DFT results

| Formula | Symmetry | measured | Theory | Formation energy [eV per atom] |
|---|---|---|---|---|
| Li₃AlF₆ (trilithium hexafluoroaluminate) | C2, no. 5 | Li3AlF6 (B): formation enthalpy -808.7 kcal/mol (298 K) | PBEsol | -3.20 |